Computed values

nitrogen vacancy (V_N) in the vicinity of the SiO2/GaN(1-100) interface, 6.2-Å depth into GaN relative to interface 1, bonded to 4 Ga atoms / TASK (remark: one site in one model; one charge is only metastable; the same calculation in HSE06 missed its lab check) / ε(+3/+1) − E_VBM, GaN -0.01 eV / ε(+2/+1) − E_VBM, GaN -0.09 eV